Calculated properties

CsKHfF6 (P3m1), -2.4% biaxial strain in the (0001) plane by HSE06@PBE => calculated band-gap energy 9.6 eV
C₅Hf₂NbTa₂ (Imm2) by PBE => calculated band-gap energy 0.0 eV
Mo₂S₃Se₅W₂ (P3m1) by optB88-vdW => calculated band-gap energy 0.7 eV
Rb5Cl3Br2 (Immm), on the lattice of K5Cl3Br2 by HSE06@PBE => calculated band-gap energy 6.0 eV
SrHfO3 (P4/mbm), -4.5% biaxial strain in the (110) plane by PBEsol (remark: doubtful) => calculated band-gap energy 3.4 eV; vs expt.: unstrained SrHfO3 (cubic perovskite, Pm-3m): band gap = 6.1 eV
NaO₃P (R3m) by optB88-vdW => calculated band-gap energy 2.5 eV
InS, two-dimensional (2D) nanosheet by PBE+D3(BJ) => calculated band-gap energy 2.0 eV
KNbO3 (P4mm), +0.75% biaxial strain in the (001) plane by GW (G₀W₀@PBE) => calculated band-gap energy 2.6 eV
ordered W₀.₂₅Mo₀.₇₅O₃, two-dimensional (2D) nanosheet by HSEsol => calculated band-gap energy 1.1 eV
HfTi2N3 (Immm) by PBEsol => calculated band-gap energy 0.0 eV
Co₃PtSi₈ (Pmmm) by r²SCAN => calculated band-gap energy 0.0 eV
CdO₃Zn₂ (Imm2), -1.5% biaxial strain parallel to (001) by r²SCAN => calculated band-gap energy 0.5 eV
ordered W₀.₇₅Mo₀.₂₅Se₂ (Imm2), -2.25% biaxial strain parallel to (010) by PBE => calculated band-gap energy 0.9 eV
LuSBr (Pmmn) by PBEsol => calculated band-gap energy 2.6 eV
InKTe₂ (I4/mcm), +1.5% biaxial strain parallel to (110) by PBE => calculated band-gap energy 1.0 eV
Si₂Sn (P3m1) by HSE06 => calculated band-gap energy 0.7 eV
Al3GaTe4 (I422), at 3 GPa by HSE06 => calculated band-gap energy 0.0 eV
Au₃InS₂ (Pmma) by r2SCAN+D3(BJ) => calculated band-gap energy 0.0 eV
Au₇InO₄ (C2/m) by TPSS => calculated band-gap energy 0.4 eV
NaAgH2S2 (Pccm) by HSE06 => calculated band-gap energy 3.0 eV
CNTaTi (P3m1), constrained to the TaMoCN lattice by PBE => calculated band-gap energy 0.0 eV
AlB₃N₂P₂ (Imm2) by PBE0@PBE => calculated band-gap energy 2.6 eV
AgTa₃W₄ (Pm), 15 GPa by LDA => calculated band-gap energy 0.0 eV
GeO₈Si₂Sn (Pmmm), under uniaxial strain of +0.8% in the [010] direction by PBE => calculated band-gap energy 2.3 eV